First-principles data

Calculations on As1 C1 Zr6 [R-3] with GGA-PBEsol yield a formation energy per atom of -0.42 eV per atom.

With TPSS, we obtain for Ru3 Si3 W1 Zr2 [Amm2] (remark: doubtful: it includes the strain energy of another functional's geometry) a formation energy per atom of -0.73 eV per atom.

Calculations on Al1 Pd1 [Cmcm] with SG4 yield a cell volume per atom of 14.6 Å^3/atom.

With GGA-PBEsol, we obtain for C2 Cr3 N3 Ta2 [P3m1] an average DOS within approximately ±0.2 eV of the Fermi level of 0.235 states/eV per atom.

With PET-OMAD-S+D3(BJ) (machine-learned potential), we obtain for Br2 S2 Zr1 [C2/m] a cell volume per atom of 23.8 Å^3/atom.

With HSE, we obtain for Bi1 La4 Mg4 O2 Sb3 [Amm2] a computed band gap of 0.00 eV.

Calculations on Ti2MnCdC [P4/mmm] with HSE (remark: doubtful: a missing or small moment may come from starting with too little spin, or none) yield an average DOS within approximately ±0.4 eV of the Fermi level of 0.499 states/eV per atom.

With PET-OMat-S (machine-learned potential), we obtain for Al3 Ce1 In5 Pd2 [Cm] (+1.5% (100) biaxial strain) an E_strained − E_unstrained of 2.816 meV/atom and an avg. in-plane stress (+ = tension) of 1.431 GPa.

With r²SCAN, we obtain for bismuth nickelate [R3c] ([0001] axis strained uniaxially by -1%) an E_strained − E_unstrained of 0.639 meV/atom and a tension-positive uniaxial stress of -1.545 GPa.

Calculations on SnGe3S4 [Pmmm] (at 1.5 GPa) with r²SCAN yield a longest Sn bond length in the first coordination shell of 2.808 angstrom and a dilatation ΔV/V of -2.164 %.

Calculations on Al1 Ta1 W6 [P4/mmm] with r²SCAN yield a cell volume per atom of 16.0 Å^3/atom.

Calculations on C6 F4 S4 [P21/c] with DFT-LDA yield a computed smallest direct gap of 0.797 eV.

Calculations on Ag1 Hg1 I1 S1 [Pmma] with GGA-PBEsol (remark: doubtful: it relaxed to a cell whose proportions differ from the given one's by over 8%) yield a computed smallest direct gap of 1.224 eV.

With r2SCAN+D3(BJ), we obtain for Al1 In1 Se6 Zn3 [R3] (-1.5% (0001) biaxial strain) a computed smallest direct gap of 1.929 eV.

With BEEF-vdW, we obtain for C6 Mo3 Si2 Ti1 [P3m1] a cell volume per atom of 12.1 Å^3/atom.

Calculations on C26H12S8 [P-1] with TASK (remark: doubtful) yield an average electron effective mass of 3.49 m_0.

Calculations on La2 Ni1 O12 Sr2 W2 [R-3m] (at 20 gigapascals) with PBEsol+DMFT yield a largest long-lived d-shell local moment in the paramagnetic state of 1.772 μ_B and a largest instantaneous d-shell magnetic moment of 1.843 μ_B.

With GGA-PBEsol, we obtain for La1 Rh1 Si2 [Cmcm] ([010] axis strained uniaxially by +1%) an average DOS within approximately ±0.2 eV of the Fermi level of 0.546 states/eV per atom, an E_strained − E_unstrained of 0.898 meV/atom and a tension-positive uniaxial stress of 1.464 GPa.

Calculations on Al1 Co7 Ru1 Ta3 [P3m1] with HSEsol yield a cell volume per atom of 13.1 Å^3/atom.

Calculations on Ni5 U1 [F-43m] with BEEF-vdW yield a lowest q = 0 optical phonon frequency ν_opt (minus sign if imaginary) of 87.21 cm⁻¹.

With GGA-PBEsol, we obtain for Na4CdAs2 [R-3m] a hole effective mass mh* harmonically averaged over directions of 0.611 m_0, a shear modulus (VRH average) of 10.89 GPa, an aggregate Young's modulus Y (VRH) of 28.04 GPa, an elastic stiffness coefficient c11 of 42.48 GPa and an elastic stiffness coefficient c12 of 10.44 GPa.

With SG4, we obtain for ZrTi3O8 [Pm] (-2.4% uniaxial strain along [010]) an average electron effective mass of 3.76 m_0.

With GGA-PBEsol, we obtain for Fe1 Mo4 Ti5 [P4/mmm] a formation energy per atom of -0.11 eV per atom.

Calculations on Ir2Rh4Al3Ge3 [Pmmm] with GGA-PBEsol yield a θD from elastic constants of 359.6 K.